formula	space group	system	method	remark	length of the most compressed Cd-Te bond, Te core [Å]	longest Cd–Te bond length in the Te dislocation core [Å]
CdTe	#216	Shockley partial with its Burgers vector at 90° to the dislocation line, 1/6⟨112⟩(111) slip system, line along ⟨110⟩, most stable core structure found, dipole array with a core–core distance of 21 Å	r2SCAN	not checked against measurements; the cell has little or no gap, so it may not be converged	2.75	3.00